First-principles data

At the r2SCAN+rVV10 level, an As atom (in AsH2; bonded to 2 H, and to 2 Ga of the surface) of reacted AsH3 (split into AsH2 (on Ga) and H (on O)) on bare (010) face of beta-Ga2O3 (coverage 0.73 per nm²) (remark: the surface is metastable, as it has a lower form; other products may be lower) shows a shortest As–H bond of 1.49 Å, a maximum bond distance r_max(As–H) of 1.50 Å, a min. As-Ga bond length (to surface) of 2.43 Å, a distance from As to the farthest surface Ga atom bonded to it of 2.47 Å and a height above the topmost non-hydrogen atom of the adsorbate-free surface of 1.7 Å.